Compound  Space group  Method  m_e* [mₑ]
KLiB2O4  I-4  r2SCAN+D3(BJ)-ATM  0.66
LiTlS  P3m1  LDA  0.45